{"compound": "amorphous InGaZnO4 (a-InGaZnO4)", "system": "O atom (bonded to 2 In and 1 Ga; 2.86 Å from the defect) at interstitial H (charge +1; as a hydroxyl; nearest metals Zn at 2.5 Å, Ga at 2.5 Å, In at 2.6 Å, In at 3.4 Å and In at 3.4 Å)", "method": "r2SCAN meta-GGA", "remark": "not checked against measurements; a learned potential made the glass; without the cell's charged background, about 0.2 eV higher per unit of positive charge; with the core hole its sign may differ", "initial-state chemical shift of the O 1s binding energy from its mean in the defect-free film [eV]": -0.23, "initial-state O 1s core-level binding energy shift relative to the same atom in the defect-free structure [eV]": 0.08}